First-principles data

FeSi-type RuSi [P213], Si-site C
functional: DD-RSH-CAM
remark: this method missed its lab check
only stable charge state: 0.00 e

gaseous GaBr, name: gallium monobromide
functional: binary-encounter-Bethe (BEB) theory on Hartree-Fock orbitals with an ωB97M-V threshold
remark: not checked against measurements
Maxwellian electron-impact ionization rate coefficient at T_e = 2 eV: 3.6e-16 m³/s
Maxwellian electron-impact ionization rate coefficient at T_e = 3 eV: 2.6e-15 m³/s
Maxwellian electron-impact ionization rate coefficient at T_e = 5 eV: 1.5e-14 m³/s
Maxwellian electron-impact ionization rate coefficient at T_e = 10 eV: 6.6e-14 m³/s

isolated neutral Kr–Hg diatomic system, lowest state found, E(AB) − E(A) − E(B)
functional: scalar-relativistic CCSD(T)
remark: not checked against measurements
E_int at R = 1.8 Å: 11.93 eV
E_int at R = 2 Å: 6.269 eV
E_int at R = 2.2 Å: 3.394 eV
E_int at R = 2.4 Å: 1.859 eV
E_int at R = 2.6 Å: 1.012 eV
E_int at R = 2.8 Å: 0.538 eV

porous organosilicate glass (SiCOH) with two methyl groups to three Si (modelled as Si27C18O45H54), reaction Si-O + HCl → Si-Cl + H-O of one molecule with one Si-O bond, at one 1.64 Å bond picked for a low transition state, with the attacked Si bonded to 3 O and 1 C, and the leaving O to 2 Si at an angle of 133° to the bond
functional: transition-state theory on r²SCAN+rVV10
remark: not checked against measurements; the glass is a bond-switching model; rough, as the saddle's unstable mode wasn't resolved; a higher saddle may lie on the way; no tunnelling or back reaction
common logarithm of the preexponential factor A in s⁻¹ (T = 25 °C, zero-point contribution included): 10.6
log10 of the first-order rate constant in s⁻¹ at 400 °C for a molecule adjacent to the bond: 1.5
log10 of the reaction rate per bond in s⁻¹ at 400 °C, in equilibrium with the gas at 1 bar: -2.2
common logarithm of the preexponential factor A in s⁻¹ (T = 400 °C, zero-point contribution included): 11.0
log10 of the first-order rate constant in s⁻¹ at 900 °C for a molecule adjacent to the bond: 5.7
log10 of the reaction rate per bond in s⁻¹ at 900 °C, in equilibrium with the gas at 1 bar: 0.9

gaseous BH2(OSiMe3), name: (trimethylsiloxy)borane
functional: ωB97M-V without VV10//ωB97X-D3(BJ)
permanent dipole moment: 1.78 D

Fe(CO)3 + I⁺ + 2e⁻ channel in the electron ionization of gas-phase FeI(CO)3
functional: r²SCAN-D4//ωB97X-D3(BJ)
remark: not checked against measurements; includes a large, rough spin-orbit shift; a ground state's spin is unsure
0 K thermochemical threshold energy: 12.82 eV

wurtzite-type Al0.67Sc0.33N(0001) capacitor with Co-terminated CoAl(001) electrodes at zero bias, 8 cation planes thick, ordered alloy with zigzag chains of the rarer cation, CsCl-type CoAl strained to fit the film, abrupt single-domain model, planes counted from the interface that the polarization points away from
functional: r²SCAN+rVV10
remark: not checked against measurements
mean cation Bader charge q_Bader in cation plane 7: 2.23 e
mean cation Bader charge q_Bader in cation plane 8: 2.12 e

In at the Σ3 (112)[1-10] symmetric tilt grain boundary in fcc Cu, one solute atom per 0.63 nm²
functional: r2SCAN
remark: not checked against measurements
E(solute at its as-cleaved free-surface site) − E(solute on a substitutional site in bulk Cu): -0.85 eV

amorphous oxide with a metal composition of In:Ga:Zn = 1:3:2, O atom (bonded to 1 In and 2 Ga at 1.83 to 2.35 Å), undefected host, quenched structure no. 4
functional: r²SCAN with semicore states
remark: such values missed their lab check; a learned potential made the glass
oxygen-17 quadrupolar coupling C_Q: 5.19 MHz

α-quartz SiO2 [P3221], Ge on Si's site next to interstitial F, charge 0, spin 1/2, about C1 symmetry, nucleus: Ge with 4 O at 1.72 to 1.97 Å and 1 F at 1.82 Å, part of the defect, 1.97 Å from the atom with the most spin
functional: HSE06
remark: HSE06, which gave the structure, may spread the hole too far
⁷³Ge NQCC (eQV_zz/h): -37.5 MHz
asymmetry of the EFG tensor: 0.17
net unpaired spin inside the atomic Voronoi polyhedron: -0.011 electrons
atomic s spin population ρ_s (PAW sphere): -0.004 electrons
spin-up minus spin-down p occupation in the atom's PAW sphere: -0.008 electrons
d contribution to the site's PAW-sphere spin magnetisation: -0.001 electrons

Pt2Al3 [P-3m1], Al vacancy, 2d Wyckoff site of Al
functional: PBEsol + defect scattering theory
remark: not checked against measurements
Tr(Δρ_0)/(3c) (c → 0): 12.7 μΩ cm per at.%

ScCl + Cl⁺ + 2e⁻ channel in the electron ionization of gas-phase ScCl2
functional: ωB97M-V//ωB97X-D3(BJ)
remark: not checked against measurements; a ground state's spin is unsure; spin-contaminated
0 K thermochemical threshold energy: 17.95 eV

pristine W(110), ordered monolayer of the alcohol C8H18O (R-OH → RO* + ½ H2, R = octyl), grafting density 4.72 molecules/nm², 1 per simulation cell
functional: r²SCAN+rVV10 on rev-vdW-DF2 geometries
remark: not checked against measurements
per-molecule reaction energy ΔE_r (from the uncoated surface and gaseous reactant, ΔE_r < 0 favorable): -2.21 eV
bare-substrate work function: 5.02 eV

bare Ru(0001) surface, reaction [C3H9OSi]* + Hf(NMe2)4 → NMe2* + [C3H9OSi]Hf(NMe2)3* (Hf(NMe2)4 = tetrakis(dimethylamido)hafnium) at a full inhibitor layer of methoxytrimethylsilane (bound by SiMe3(OMe) → SiC4H11O* + ½ H2; 2.5 per nm²), in-plane cell area 1.57 nm², pressure of the gas 10 Pa
functional: transition-state theory on r²SCAN+rVV10
remark: not checked against measurements; from a constrained structure, not a true saddle; with estimated vibrations
log10 of the pre-exponential factor for the reaction from the adsorbed state in s⁻¹ at 250 °C: 8.6
log10(k/s⁻¹) from the adsorbed state at 250 °C: -1.4

Hf on Ga's site with added H near the interface of amorphous Al2O3 on amorphous InGa3Zn2O8, 2.2 Å into the amorphous InGa3Zn2O8 from interface 1
functional: r2SCAN
remark: one site in one model; not checked against measurements
dissociation energy for release of a free H atom, E_F = E_VBM of a-InGa3Zn2O8: 4.65 eV
energy gain on capture of a free H atom (positive if bound), Fermi level at the centre of the a-InGa3Zn2O8 gap: 3.79 eV
dissociation energy for release of a free H atom, E_F = E_CBM of a-InGa3Zn2O8: 2.94 eV

amorphous oxide with a metal composition of In:Ga:Zn = 1:4:1, O atom (bonded to 2 Ga and 1 Zn at 1.80 to 1.97 Å), undefected host, quenched structure no. 2
functional: LAK on r²SCAN geometries
remark: such values missed their lab check; a learned potential made the glass
oxygen-17 quadrupolar coupling C_Q: 4.90 MHz